First-principles data

Compound	Symmetry	Functional	Result
Tl2MgC2O6	R-3m, #166	r2SCAN+rVV10	magnetic moment per atom 0.00 μ_B/atom
LiAuS	Fddd	HSE	calculated minimum direct band gap 2.09 eV
Li2TcI6	R-3	r2SCAN+rVV10	current spin polarization P (maximized over direction) 0.0 %; largest altermagnetic splitting between spin-up and spin-down bands 0.00 eV; mean altermagnetic spin-splitting energy ⟨ΔE⟩ 0.000 eV
Co4O(PO4)2Cl	P-1	r2SCAN+U	density 4.06 g/cc; signed distance to the hull of all other phases (positive above) 23 meV/atom
La3Ce4O10Te2	I4mm	GGA-PBE	volume 18.1 Å3/atom
CuNb3S6	P3m1	r²SCAN	volume 18.8 Å3/atom
MnCaLi3N3	R-3, #148	r2SCAN+rVV10	density 3.07 g/cc; E_coh 3.96 eV per atom
SrPdSi3	I4mm	r²SCAN	density of states at the Fermi energy 0.31 per eV per atom